Crystal	Space group	Case	Method	Remark	Result
ScTiRh	P-62m	-	LDA	doubtful: it includes the strain energy of another functional's geometry	formation enthalpy -0.59 eV per atom
L1₁-ordered CuPt	-	+1.5% biaxial strain in the (11-20) plane	PBEsol	-	cell volume per atom 13.7 Å^3/atom
cubic Zn2CuRu	Fm-3m, no. 225	-	PBEsol	-	bulk modulus B0 175 GPa
trigonal ZrLiRbF6	P312, no. 149	-	PBEsol	without LO-TO splitting	highest-frequency Γ mode without LO–TO splitting 569 cm-1